DFT results

r2SCAN meta-GGA predicts that MgSc2Ge2 (100) (P4/mbm) (13.9 Å thick film) has a mean nearest-neighbour (NN) spacing of 2.656 Å, a film thickness (nucleus to nucleus) of 12.58 Å and a minimum interatomic distance of 2.485 Å.
r2SCAN meta-GGA gives Cu2Si (10-10) (P-62m) (9.9 Å thick film) a mean nearest-neighbour (NN) spacing of 2.424 Å, a film thickness (nucleus to nucleus) of 8.213 Å and a minimum interatomic distance of 2.331 Å.
HSE06 hybrid DFT predicts that Cs2AuBr7 (100) (I4/mmm) (11.9 Å thick film) has a mean nearest-neighbour (NN) spacing of 2.761 Å, a film thickness (nucleus to nucleus) of 11.69 Å and a minimum interatomic distance of 2.445 Å.
r2SCAN meta-GGA gives half-Heusler NbCoGe (110) (18.0 Å thick film) a mean nearest-neighbour (NN) spacing of 2.413 Å, a film thickness (nucleus to nucleus) of 16.09 Å and a minimum interatomic distance of 2.329 Å.
r2SCAN meta-GGA predicts that YbPt3 (111) (Pm-3m) (7.0 Å thick film) (remark: doubtful) has a mean nearest-neighbour (NN) spacing of 2.827 Å and a minimum interatomic distance of 2.807 Å.
r2SCAN meta-GGA predicts that Sc5ZrAu4 (110) (P4/mmm) (9.3 Å thick film) has a mean nearest-neighbour (NN) spacing of 2.833 Å, a film thickness (nucleus to nucleus) of 7.465 Å and a minimum interatomic distance of 2.775 Å.
DFT (PBEsol) gives a slab model of the (001) surface of Y2NiSi2 (ca. 9 Å thick, in the ordered crystal's own setting, outermost Y sites occupied by La) a mean nearest-neighbour (NN) spacing of 2.556 Å, a thickness between the outermost atoms of 7.377 Å and a distance from a substituent to the closest unsubstituted atom of the slab of 2.926 Å.
DFT (PBEsol) predicts that CrPt (101) (P4/mmm) (6.5 Å thick film) (remark: not the ground state; doubtful) has a mean nearest-neighbour (NN) spacing of 2.590 Å, a film thickness (nucleus to nucleus) of 4.332 Å and a minimum interatomic distance of 2.578 Å.